DFT results

Hg2Ge2O5 (C2) | HSE06 | electronic permittivity 3.22 | lowest optical vibration at Γ 30 cm⁻¹ | highest vibration at Γ, with the longitudinal shift 947 cm⁻¹
palmierite-type Ba₃Nb₂O₈ | r2SCAN | electronic permittivity 3.56 | lowest optical vibration at Γ -47 cm⁻¹ | highest vibration at Γ, with the longitudinal shift 873 cm⁻¹